First-principles data

With the study of adsorption in HSE06 (starting from r²SCAN's structures), we obtain for the (01-12) face of Fe2Mo3O12 (R-3, rhombohedral) (slab: large) a HSE06-calculated chlorine adsorption energy ΔE_Cl of 2.22 eV, a HSE06-calculated fluorine adsorption energy ΔE_F of 2.73 eV and a difference in adsorption energies (Cl minus F) at the HSE06 level of -0.51 eV.